Calculated properties

At the r²SCAN level, iron at the hafnium position (FeHf) in monoclinic hafnium oxide (charge -2, 4 unpaired electrons) shows a 4th shortest Fe–O interatomic distance of 2.21 Å, a Fe–O stretching force constant for the 4th nearest O atom of 0.5 eV/Å², a 5th shortest Fe–O interatomic distance of 2.30 Å, a Fe–O stretching force constant for the 5th nearest O atom of -0.4 eV/Å², a 6th shortest Fe–O interatomic distance of 2.30 Å and a Fe–O stretching force constant for the 6th nearest O atom of -0.3 eV/Å².